Computed values

formula; symmetry; functional; computed smallest direct gap from G0W0 with spin-orbit coupling [eV]; computed G₀W₀+SOC gap difference E_g(direct) − E_g(fundamental) [eV]
BrClPb; P-62m; G₀W₀@r²SCAN (with r²SCAN's spin-orbit coupling added); 3.63; 0.00
witherite (BaCO3); -; G₀W₀@r²SCAN (with r²SCAN's spin-orbit coupling added); 7.77; 0.00
AsBaFZn; P4/nmm; G₀W₀@r²SCAN (with r²SCAN's spin-orbit coupling added); 1.22; 0.00
cubic F6KSb; -; G₀W₀@r²SCAN (with r²SCAN's spin-orbit coupling added); 10.79; 0.08
zincblende AlSb; -; G₀W₀@r²SCAN (with r²SCAN's spin-orbit coupling added); 2.32; 0.53
Ni2In-type SrF2; P63/mmc; G₀W₀@r²SCAN (with r²SCAN's spin-orbit coupling added); 10.28; 0.00
NaLaOsH6; F-43m; G₀W₀@r²SCAN (with r²SCAN's spin-orbit coupling added); 4.09; 0.23
BiF6Fr; Fm-3m; G₀W₀@r²SCAN (with r²SCAN's spin-orbit coupling added); 8.45; 0.41